Simulation summary

| compound | symmetry | system | method | remark | result |
|---|---|---|---|---|---|
| Ni2BrCl3 | P1 | P1 ordered phase, 36% dissimilar pairs | r²SCAN | doubtful: the gap is so narrow that the bands may be inverted | hole effective mass m_h* harmonically averaged over directions 3.300 m0 |
| Ga2SiSe | Aem2 | - | r²SCAN | doubtful | electron effective mass 0.10 m0 |
| In8Ga2AsPSb8 | C222 | - | HSE06 | - | theoretical smallest valence-to-conduction band gap at the same k-point 0.220 eV |
| Zr2Au4Zn3 | C2/m | - | HSE06 | - | theoretical E_g 0.00 eV |